DFT results

formula, system, method, remark, total reaction energy of the layer divided by its number of molecules [eV], re-adsorption reaction energy of the least strongly bound molecule [eV]
amorphous Al2O3 with 7.2 OH/nm², "full inhibitor layer of pinacolborane (bound by HBpin + H* → BC6H12O2* + H2), inhibitor coverage 2.7 nm⁻² (molecules), 1.11 nm² cell", ωB97M-V//r²SCAN+rVV10, r2SCAN+rVV10 missed its lab check on layers' densities and losses; one patch of a glass that a learned potential made; the slab has a lower form, -1.73, -1.62
amorphous SiO2 with 4.1 OH/nm², "full inhibitor layer of dichlorodimethylsilane (bound by SiMe2Cl2 + H* → SiC2H6Cl* + HCl), inhibitor coverage 2.8 nm⁻² (molecules), 1.45 nm² cell", r²SCAN+rVV10, this method missed its lab check on layers' densities and losses; one patch of a glass that a learned potential made; the slab has a lower form; this layer may not form, -0.35, -0.29